| crystal | space group | system | method | result |
|---|---|---|---|---|
| Cd2Mn2SSe3 | P1, #1 | +1.2% strain applied along the [001] axis | CAM-B3LYP | computed bandgap energy 4.94 eV |
| C4O2Se4 | P21/c | - | r²SCAN+D3(BJ) | E_f 0.00 eV/atom |
| La2PdHgSb2O2 | P-4m2 | - | MACE-MPA-0 (machine-learned potential) | minimum optical phonon frequency ω_min at the Γ point (imaginary modes negative) 50.49 cm-1 |
| Na2TlBr3 | Immm, #71 | - | r²SCAN | E_f -1.60 eV/atom |